HISS run on missing oxygen atom with 2 added hydrogen atoms near the monolayer-WS2/amorphous-HfO2 interface, 1.1 Å into the amorphous HfO2 from interface 1 (remark: one site in one model; one charge is only metastable; the same calculation in HSE06 missed its lab check) finished: defect level (+2/+1) above the valence band edge of monolayer WS2 = 4.00 eV, defect level (+2/0) above the valence band edge of monolayer WS2 = 2.65 eV